| formula | system | theory | minimum O-Co distance between adsorbate O and surface Co [Å] |
|---|---|---|---|
| Si(nPr)(OMe)3 adsorbed on bare Co(0001) | adsorbed without dissociation, 0.68/nm² | rev-vdW-DF2 | 2.19 |